Simulation summary

DFT (r2SCAN) run on tetragonal Hf2Pt2AlBi (I-42d, #122) finished: reciprocal of the direction-averaged inverse hole effective mass = 0.475 m0